Simulation summary

When the etch step (*N)HfF3 + HCl(g) → *NH + HfClF3(g) (HCl breaking the last Hf-N back bond; once the site has reacted with 2 HF; Hf in place of the reacting Si atom; the site also has a dative bond to *NH2) on β-Si3N4(0001) with 6.0 NH2 and 6.0 NH per nm² (1.50 nm² cell) is calculated with transition-state theory on rev-vdW-DF2//r²SCAN+rVV10 (remark: r2SCAN+rVV10 missed its lab check on barriers; a higher saddle may lie on the way), the log10 of the rate of passing over the activation barrier in s⁻¹ per available site, gas reactant at 1 Torr, 250 °C is -4.8, the log10 of the rate of passing over the activation barrier in s⁻¹ per available site, gas reactant at 1 Torr, 600 °C is -2.1, the log10 of the rate constant (s⁻¹) from the adsorbed state at 25 °C is -13.1, the log10 of the rate constant (s⁻¹) from the adsorbed state at 250 °C is -2.1 and the log10 of the rate constant (s⁻¹) from the adsorbed state at 600 °C is 3.8.
When the O-site F dopant in amorphous InGaZnO (In/Ga/Zn = 3/2/1) is calculated with DD-PBE0 (remark: a learned potential made the glass; not checked against measurements; a lower hop is often missed; one hop doesn't show how mobile it is), the σ(E_m,min) over sites, F single hop, q = +1 is 0.52 eV.
When Si2H6* → SiH3SiH2* + H* on Br-precovered, Si-terminated NbSi2(10-12) (6.5 Br/nm²) (simulation cell of 1.53 nm² in the surface plane) is calculated with r²SCAN+rVV10//rev-vdW-DF2 (remark: the same calculation in rev-vdW-DF2 missed its lab check on clean surfaces' barriers; the surface itself rearranges; the layer rearranges into a higher form than its reference, and a lower one may exist; an adsorbed state may be short-lived; the saddle has no imaginary mode on a rigid slab; DFT didn't follow the whole path), the E_a of the reverse step, with the products adsorbed apart as the reference is 1.18 eV.
We ran r²SCAN+rVV10//rev-vdW-DF2 on SiH3CH3* → SiH2CH3* + H* on I-precovered, Si-terminated Mo3Si(110) (5.9 I/nm²) (simulation cell of 1.35 nm² in the surface plane) (remark: the same calculation in rev-vdW-DF2 missed its lab check on clean surfaces' barriers; the layer rearranges into a higher form than its reference, and a lower one may exist; getting through the layer probably has a higher barrier; it binds differently on the clean surface) and found that its ΔΔE_TS (covered − clean, each vs. gas phase) is 1.42 eV.